{"formula": "TaP", "sg": "P-62m, no. 189", "xc": "vdW-DF-cx", "formation energy [eV per atom]": -0.4}
{"formula": "CuIn", "sg": "Pm-3m, no. 221", "xc": "LDA", "remark": "doubtful: it includes the strain energy of another functional's geometry", "formation energy [eV per atom]": 0.1}